Computed values

At the DFT (r2SCAN) level, HfTcSn (I4/mmm) shows a unscreened plasma energy of free electrons of 2.24 eV, a least unscreened plasma energy over polarisations of 1.08 eV, a lowest plasmon of 17.42 eV, a sunlight absorbed by an opaque piece of 51 %, a daylight through a 10 nm film of 21 % and a width of hyperbolic range of 0.00 eV.
At the DFT (r2SCAN) level, Ba2Au6ZnGa (R-3m) shows a unscreened plasma energy of free electrons of 3.99 eV, a least unscreened plasma energy over polarisations of 3.40 eV, a lowest plasmon of 9.18 eV, a plasmonic quality −ε1/ε2 at 633 nm of 0.42, a sunlight absorbed by an opaque piece of 39 % and a daylight through a 10 nm film of 30 %.